Simulation summary

With HSE06, we obtain for C4H4N2O3 (P2_1/c) a theoretical band gap of 5.43 eV.
Calculations on recoil-free γ-ray resonance absorption by tin-119 in La-Pd-Pt-Sn compound La2PdPtSn4 (Pm) with r2SCAN yield a mean isomer shift against CaSnO3 or SnO2 of 1.84 mm/s.